Simulation summary

[r2SCAN meta-GGA] HfCuGa (P-6m2): average QTAIM charge of Hf = 1.55 e, average QTAIM charge of Cu = -0.83 e, average QTAIM charge of Ga = -0.72 e
[r2SCAN+rVV10] CsRb2VSe4 (I-42m, #121): average QTAIM charge of Cs = 0.78 e, average QTAIM charge of Rb = 0.81 e, average QTAIM charge of V = 1.47 e, average QTAIM charge of Se = -0.97 e
[r2SCAN meta-GGA] Pt12ZnSb3 (P4/mmm, #123): average QTAIM charge of Pt = -0.33 e, average QTAIM charge of Zn = 0.78 e, average QTAIM charge of Sb = 1.08 e
[r2SCAN meta-GGA] RuRh6Zn (P4/mmm, #123): average QTAIM charge of Ru = 0.27 e, average QTAIM charge of Rh = -0.13 e, average QTAIM charge of Zn = 0.50 e
[r2SCAN+rVV10] Sc2OCl3 (C2/m, #12): average QTAIM charge of Sc = 1.85 e, average QTAIM charge of O = -1.44 e, average QTAIM charge of Cl = -0.74 e
[r2SCAN meta-GGA] GdCuSi2 (Cmcm, #63): average QTAIM charge of Gd = 1.50 e, average QTAIM charge of Cu = -0.30 e, average QTAIM charge of Si = -0.60 e
[r2SCAN meta-GGA] Zr3Cu2Si4 (C2/m): average QTAIM charge of Zr = 1.47 e, average QTAIM charge of Cu = -0.60 e, average QTAIM charge of Si = -0.80 e
[r2SCAN meta-GGA] La4AuGeN (Cmcm, #63): average QTAIM charge of La = 1.45 e, average QTAIM charge of Au = -2.02 e, average QTAIM charge of Ge = -1.96 e, average QTAIM charge of N = -1.82 e
[r2SCAN meta-GGA] SrIrF6 (Fm-3m): average QTAIM charge of Sr = 1.77 e, average QTAIM charge of Ir = 2.23 e, average QTAIM charge of F = -0.67 e
[r2SCAN+rVV10] Cs2HfI4Br2 (C2/m): average QTAIM charge of Cs = 0.84 e, average QTAIM charge of Hf = 2.18 e, average QTAIM charge of I = -0.63 e, average QTAIM charge of Br = -0.67 e
[r2SCAN+U] Ba2Cu2CmNbO8 (P4/mmm): average QTAIM charge of Ba = 1.59 e, average QTAIM charge of Cu = 1.10 e, ⟨q_Bader⟩(Cm) = 2.11 e, average QTAIM charge of Nb = 2.86 e, average QTAIM charge of O = -1.29 e
[r2SCAN meta-GGA] Rh3InAl2 (P4/mmm, #123): average QTAIM charge of Rh = -1.59 e, average QTAIM charge of In = 0.61 e, average QTAIM charge of Al = 2.08 e